{"compound": "Mg_4 on clean Si(100)-p(2×2) with buckled dimers", "system": "lowest form found, unreacted with the surface", "method": "rev-vdW-DF2", "remark": "the same calculation in r2SCAN+rVV10 missed its lab check", "energy per atom relative to the bulk metal [eV]": -0.37, "binding energy per atom against free atoms (positive if bound) [eV]": 1.74, "energy to split into adsorbed clusters of 2 and 2 atoms [eV]": 0.72}